First-principles data

We ran DFT-r2SCAN on ScHfZr3 [Cm] (+2.4% biaxial strain in the (001) plane, other dimensions held) and found that its density of states within about 0.2 eV of the Fermi level is 1.482 states/eV per atom, its energy relative to the unstrained cell is 15.52 meV/atom and its mean in-plane stress, positive in tension is 4.210 GPa. When NbRuNiCu [Pmmm] is calculated with WC (remark: doubtful: the average over energy may be far from the value at the Fermi level itself, and can even change the other way), the density of states within about 0.2 eV of the Fermi level is 0.270 states/eV per atom. We ran DFT-r2SCAN on CuPtPd₂ [P4/mmm] and found that its density of states within about 0.2 eV of the Fermi level is 1.407 states/eV per atom and its mean Fermi velocity is 2.759 10⁵ m/s. When PtNO₂F₆ [Cmmm] is calculated with optPBE-vdW, the density of states within about 0.2 eV of the Fermi level is 0.716 states/eV per atom, the spin polarisation near the Fermi level is -74.69 % and the largest spin moment on one atom is 0.456 μB. We ran optPBE-vdW on Zr3NiN [Cmcm] and found that its density of states within about 0.2 eV of the Fermi level is 0.545 states/eV per atom. We ran DFT-HSE06 on ZnPd3 [I4/mmm] and found that its density of states within about 0.2 eV of the Fermi level is 0.360 states/eV per atom and its mean Fermi velocity is 3.685 10⁵ m/s. When Sn₃AgSr [I4mm] is calculated with vdW-DF, the density of states within about 0.2 eV of the Fermi level is 0.368 states/eV per atom. When Sc4Sb3S [Cmmm] is calculated with r²SCAN+SOC, the density of states within about 0.2 eV of the Fermi level is 0.316 states/eV per atom. We ran DFT-r2SCAN on Pt4Si [I4/m] and found that its density of states within about 0.2 eV of the Fermi level is 0.645 states/eV per atom. We ran DFT (LDA) on InRhIrTi [I4̄m2] ((001) in-plane biaxial strain of +1%) and found that its density of states within about 0.2 eV of the Fermi level is 0.303 states/eV per atom, its mean Fermi velocity is 6.036 10⁵ m/s, its energy relative to the unstrained cell is 2.313 meV/atom and its mean in-plane stress, positive in tension is 2.730 GPa. When Ti₃C₂ [P3̄m1] is calculated with DFT-HSE06, the density of states within about 0.2 eV of the Fermi level is 0.499 states/eV per atom. When HfPdCu [P4/nmm] is calculated with DFT-r2SCAN, the density of states within about 0.2 eV of the Fermi level is 0.289 states/eV per atom, the Drude plasma energy (mean over directions) is 4.276 eV, the Drude plasma energy (in the basal plane) is 4.553 eV, the Drude plasma energy (along c) is 3.660 eV, the resistivity times mean free path, ρλ (mean over directions) is 16.70 10⁻¹⁶ Ω m² and the resistivity times mean free path, ρλ (in the basal plane) is 14.68 10⁻¹⁶ Ω m². We ran DFT-HSE06 on Ti4InGa [C2/m] and found that its density of states within about 0.2 eV of the Fermi level is 0.427 states/eV per atom. We ran BLYP on Au₅Ti [Cmmm] and found that its density of states within about 0.2 eV of the Fermi level is 0.743 states/eV per atom, its spin polarisation near the Fermi level is 29.05 % and its largest spin moment on one atom is 0.579 μB. We ran rev-vdW-DF2 on HfSn₂Te₆ [C2/m] (using the Sn₂TiTe₆ cell parameters) and found that its density of states within about 0.2 eV of the Fermi level is 0.665 states/eV per atom. When Sc₃SeTe₂ [Immm] is calculated with rMS-RPBEl, the density of states within about 0.2 eV of the Fermi level is 0.638 states/eV per atom. We ran DFT-HSE06 on Cu₅YTe [P4/mmm] and found that its density of states within about 0.2 eV of the Fermi level is 0.388 states/eV per atom. We ran r²SCAN+rVV10 on SnCdO₂ [I4̄2d] (using the CdZnO₂ cell parameters) and found that its density of states within about 0.2 eV of the Fermi level is 0.239 states/eV per atom. When TiCuAl6 [Cmmm] is calculated with WC, the density of states within about 0.2 eV of the Fermi level is 0.679 states/eV per atom. When gamma-magnesium silver antimonide is calculated with WC, the density of states within about 0.2 eV of the Fermi level is 0.166 states/eV per atom and the mean Fermi velocity is 7.156 10⁵ m/s. We ran GAM on W3Ta [Pmm2] (remark: doubtful) and found that its density of states within about 0.2 eV of the Fermi level is 0.695 states/eV per atom. We ran DFT-HSE06 on InGa2PBi2 [P3m1] and found that its density of states within about 0.2 eV of the Fermi level is 0.100 states/eV per atom. We ran LDA (VWN) on InGeGaTe₃ [I4mm] ((100) in-plane biaxial strain of +2%) (remark: doubtful: the average over energy may be far from the value at the Fermi level itself, and can even change the other way) and found that its density of states within about 0.2 eV of the Fermi level is 0.364 states/eV per atom. We ran MS-PBEl on PbZnAg₂Te₄ [I4̄2m] and found that its density of states within about 0.2 eV of the Fermi level is 0.321 states/eV per atom. When elemental lead (Pb) [Im3̄m] is calculated with DFT-r2SCAN, the density of states within about 0.2 eV of the Fermi level is 0.569 states/eV per atom, the mean Fermi velocity is 13.64 10⁵ m/s and the energy relative to the fcc structure is 34.74 meV/atom. We ran DFT-r2SCAN on A15 PtMo₃ [Pm3̄n] and found that its density of states within about 0.2 eV of the Fermi level is 1.022 states/eV per atom. When BaHgAsH [P4/nmm] is calculated with DFT-PBEsol, the density of states within about 0.2 eV of the Fermi level is 0.136 states/eV per atom, the shear modulus (Hill average) is 18.45 GPa, the Young's modulus (Hill average) is 48.15 GPa, the elastic constant C11 is 89.09 GPa, the elastic constant C12 is 25.28 GPa and the elastic constant C13 is 33.95 GPa. We ran optB88-vdW+SOC on RuMoTi₂ [Fm3̄m] and found that its density of states within about 0.2 eV of the Fermi level is 0.991 states/eV per atom. We ran r²SCAN+rVV10 on NiAs-type TiSe [P63/mmc] and found that its density of states within about 0.2 eV of the Fermi level is 0.595 states/eV per atom and its mean Fermi velocity is 2.444 10⁵ m/s. We ran MN12-L on AgCa₂SrN [P4/mmm] and found that its density of states within about 0.2 eV of the Fermi level is 0.593 states/eV per atom. We ran r²SCAN-L on nickel monoboride (NiB) [I4₁/amd] and found that its density of states within about 0.2 eV of the Fermi level is 0.591 states/eV per atom. We ran DFT (LDA) on Rh₅Mg [R32] and found that its density of states within about 0.2 eV of the Fermi level is 1.375 states/eV per atom.